Simulation summary

With revPBE+D3(BJ), we obtain for Mg4PbP2As2 (space group P4/mmm) (remark: doubtful) a mean density of states in a window of roughly ±0.4 eV centred on E$_{F}$ of 0.460 states/eV per atom.

Calculations on Pt$_{3}$Te$_{5}$Se (space group R3) with PBE+D3(BJ) yield a volume of 23.4 Å^3/atom.

Calculations on a neutral Zr-on-Hf antisite in HfZr3C4 (space group Pm-3m) (32-atom cell, from the pure elements) with PW91 (remark: doubtful: it includes the strain energy of another functional's geometry) yield an E$_{form}$ of 0.07 eV.

Calculations on a (0001)-oriented Sn$_{2}$Cr surface (space group P6$_{4}$22) (5.0-Å-thick slab) with DFT (LDA) yield a mean density of states in a window of roughly ±0.2 eV centred on E$_{F}$ of 0.797 states/eV per atom, a spin polarisation near the Fermi level of -3.71 % and a largest single-site spin moment (m$_{max}$) of 3.402 μ_B.